{"formula": "dinickel orthosilicate spinel", "xc": "GW (G0W0 from r2SCAN)", "computed min. direct gap [eV]": 5.24, "bandgap calculated with spin–orbit coupling (SOC) [eV]": 5.24, "Z(VBM)": 0.74, "QP weight at the CBM": 0.69}
{"formula": "Rb2AcUS4", "sg": "P2/m", "xc": "r2SCAN+rVV10", "computed min. direct gap [eV]": 0.19, "bandgap calculated with spin–orbit coupling (SOC) [eV]": 0.00}